Simulation summary

Compound  Space group  System  Theory  Remark  Result
silicon (Si)  -  Sn_Si–Zn_Si, total spin moment of 0 μB in the 0 charge state and 1 μB in the -1 charge state  r²SCAN  such energies were too low in their lab check  vertical photoluminescence energy for electron capture at charge 0 0.43 eV; vertical electron photoionization energy of the defect in charge state -1 0.56 eV; vertical emission energy for radiative hole capture at charge state -1 0.21 eV; optical ionization energy (vertical) for hole detrapping from charge 0 0.35 eV
wurtzite AlN  P63mc  Sc on Al's site next to interstitial H, net spin 1 μB at charge 0 and 0 μB at charge -1  HISS  one charge is never the lowest (negative U); such values missed their lab check  vertical photoluminescence energy for electron capture at charge 0 2.70 eV; vertical electron photoionization energy of the defect in charge state -1 5.39 eV; vertical emission energy for radiative hole capture at charge state -1 1.22 eV; optical ionization energy (vertical) for hole detrapping from charge 0 3.92 eV
monoclinic gallium oxide  -  N_O–H_i, 3-fold Ga-coordinated O site, mean distance 1.87 Å, total magnetic moment 1 μB for q = +1 and 0 μB for q = 0, metastable configuration for q = 0  r²SCAN  one charge is never the lowest (negative U); the host also self-traps holes; such energies were too low in their lab check  vertical emission energy for radiative hole capture at charge state 0 0.80 eV; optical ionization energy (vertical) for hole detrapping from charge +1 2.85 eV
beta-Si3N4  P63/m  O on N's site next to a vacancy of N, on the N site with 3 Si neighbours at a mean 1.73 Å and the N site with 3 Si neighbours at a mean 1.74 Å, net spin 1 μB at charge -1 and 0 μB at charge -2  DD-r2SCAN  such values missed their lab check  vertical photoluminescence energy for electron capture at charge -1 1.20 eV; vertical electron photoionization energy of the defect in charge state -2 3.09 eV; vertical emission energy for radiative hole capture at charge state -2 3.86 eV; optical ionization energy (vertical) for hole detrapping from charge -1 5.75 eV
cubic Y2O3  Ia-3  Ge on Y's site, on the Y site with 6 O neighbours at a mean 2.28 Å, net spin 0 μB at charge -1 and 1 μB at charge -2, in a metastable form at charge -1  HSE  the host also self-traps holes; such energies were too low in their lab check  vertical emission energy for radiative hole capture at charge state -2 3.43 eV
cubic diamond (carbon)  -  point defect C_i, spin-polarized, total moment 1 μB at charge state -1 and 0 μB at charge state -2, not the lowest-energy structure but a metastable one at charge state -1  r²SCAN  one charge would lose its carrier to a band; such energies were too low in their lab check  vertical emission energy for radiative hole capture at charge state -2 4.32 eV
cubic zinc sulfide  -  vanadium on the Zn site, total spin moment of 2 μB in the +1 charge state and 3 μB in the 0 charge state  DD-r2SCAN  such values missed their lab check  vertical photoluminescence energy for electron capture at charge +1 1.52 eV; vertical electron photoionization energy of the defect in charge state 0 2.56 eV; vertical emission energy for radiative hole capture at charge state 0 1.38 eV; optical ionization energy (vertical) for hole detrapping from charge +1 2.42 eV
tetragonal hafnium silicate (HfSiO4)  No. 141  point defect Co_Hf, total spin moment of 6 μB in the +1 charge state and 5 μB in the 0 charge state  r²SCAN  the same atoms are lower as another defect; the spin is unsure; one charge would lose its carrier to a band; depends on the cell's size; such energies were too low in their lab check  vertical photoluminescence energy for electron capture at charge +1 5.79 eV; optical ionization energy (vertical) for hole detrapping from charge +1 0.20 eV
quartz (silica)  No. 154  F_O–v_O, spin-polarized, total moment 1 μB at charge state 0 and 0 μB at charge state -1, not the lowest-energy structure but a metastable one at charge state -1  DD-r2SCAN  such values missed their lab check  vertical photoluminescence energy for electron capture at charge 0 0.95 eV; vertical electron photoionization energy of the defect in charge state -1 3.88 eV; vertical emission energy for radiative hole capture at charge state -1 6.70 eV; optical ionization energy (vertical) for hole detrapping from charge 0 9.63 eV
magnesium oxide (MgO)  -  point defect Hg_Mg, total spin moment of 2 μB in the +2 charge state and 1 μB in the +1 charge state  DD-r2SCAN  such values missed their lab check  vertical photoluminescence energy for electron capture at charge +2 6.05 eV; vertical electron photoionization energy of the defect in charge state +1 8.26 eV; vertical emission energy for radiative hole capture at charge state +1 0.36 eV; optical ionization energy (vertical) for hole detrapping from charge +2 2.58 eV
monoclinic ZrO2  P21/c  Bi on Zr's site, net spin 0 μB at charge +1 and 1 μB at charge 0  HISS  one charge is never the lowest (negative U); such values missed their lab check  vertical photoluminescence energy for electron capture at charge +1 2.14 eV; vertical electron photoionization energy of the defect in charge state 0 4.63 eV
hexagonal La2O3  P-3m1  Si on La's site, net spin 1 μB at charge 0 and 0 μB at charge -1, in a metastable form at charge -1  HISS  one charge is never the lowest (negative U); depends on the cell's size; the host also self-traps holes; such values missed their lab check  vertical emission energy for radiative hole capture at charge state -1 4.74 eV
rhombohedral perovskite lanthanum aluminate  -  point defect Ca_La, total spin moment of 1 μB in the 0 charge state and 0 μB in the -1 charge state  HSE  such energies were too low in their lab check  vertical photoluminescence energy for electron capture at charge 0 4.07 eV; optical ionization energy (vertical) for hole detrapping from charge 0 1.39 eV
gallium arsenide (GaAs)  -  C_As–v_As, total spin moment of 1 μB in the +1 charge state and 0 μB in the 0 charge state  HSE  one charge is never the lowest (negative U); such energies were too low in their lab check  vertical photoluminescence energy for electron capture at charge +1 0.58 eV; optical ionization energy (vertical) for hole detrapping from charge +1 0.77 eV
gallium phosphide (GaP)  -  point defect Co_Ga, total spin moment of 2 μB in the 0 charge state and 3 μB in the -1 charge state  HISS  depends on the cell's size; such values missed their lab check  vertical photoluminescence energy for electron capture at charge 0 2.32 eV; optical ionization energy (vertical) for hole detrapping from charge 0 0.22 eV
monoclinic IGZO (InGaZnO4)  No. 10  Al_Zn–v_In, ordered cation arrangement, at the In site with 6 O nearest neighbours, mean distance 2.19 Å, net magnetization 2 μB in charge state 0 and 1 μB in charge state -1  HSE  one charge is never the lowest (negative U); the same atoms are lower as another defect; the spin is unsure; such energies were too low in their lab check  vertical photoluminescence energy for electron capture at charge 0 0.93 eV; optical ionization energy (vertical) for hole detrapping from charge 0 2.09 eV